| compound | symmetry | method | mean Zn-site bond distance (CN = 6) [Å] |
|---|---|---|---|
| Bi2PtZnO8 | #10 | PBEsol | 2.082 |